Calculated properties

## Zn2BaSb2 in P4/nmm
r²SCAN+SOC results
calculated band gap: 0.00 eV